## (0001)-oriented Fe3As surface (P6_3/mmc, #194), 10.5 Å thin film
r²SCAN+rVV10 results
work function: 4.51 eV